Calculated properties

HSE06 on r2SCAN+rVV10 geometries predicts that (Y,Ce):ZrO$_2$, tetragonal P42/nmc, 12.5% Y plus 6.25% Ce cation-site substitution with compensating vacancies on 3.12% of O sites (zero pressure, one Zr$_{26}$Y$_4$Ce$_2$O$_{62}$ SQS) (remark: not checked against measurements; the polar phase is strongly distorted) has an E$_{HOMO}$ − E$_{HOMO}$(polar Pca2_1 phase), anion-aligned of -0.15 eV and an E$_{CBM}$ − E$_{CBM}$(polar Pca21 phase), aligned at the anions of 0.13 eV.

HSE06 on r2SCAN+rVV10 geometries gives tetragonal (P42/nmc) HfO2 with In on 6.25% of the cation sites and Ta on 6.25% of the cation sites (stress-free, one quasi-random Hf28In2Ta2O64 cell) (remark: not checked against measurements) an E$_{HOMO}$ − E$_{HOMO}$(polar Pca2_1 phase), anion-aligned of -0.10 eV and an E$_{CBM}$ − E$_{CBM}$(polar Pca21 phase), aligned at the anions of -0.07 eV.

HSE06 on r2SCAN+rVV10 geometries predicts that m-phase ZrO$_2$ (P21/c), Si dopant at 3.12% of cation sites, non-charge-compensated O vacancies at 1.56% of O sites (zero pressure, one Zr$_{31}$SiO$_{63}$ SQS) (remark: not checked against measurements) has an E$_{HOMO}$ − E$_{HOMO}$(polar Pca2_1 phase), anion-aligned of -0.20 eV and an E$_{CBM}$ − E$_{CBM}$(polar Pca21 phase), aligned at the anions of -0.22 eV.

HSE06 on r2SCAN+rVV10 geometries gives O-deficient Y-doped monoclinic Hf$_{0.5}$Zr$_{0.5}$O$_2$ (P21/c), 6.25% of cations replaced by Y, 1.56% of O sites vacant to balance the dopant and 1.56% more vacant and uncompensated (zero pressure, one Hf$_{15}$Zr$_{15}$Y$_2$O$_{62}$ SQS) (remark: not checked against measurements) an E$_{HOMO}$ − E$_{HOMO}$(polar Pca2_1 phase), anion-aligned of 0.31 eV and an E$_{CBM}$ − E$_{CBM}$(polar Pca21 phase), aligned at the anions of 0.02 eV.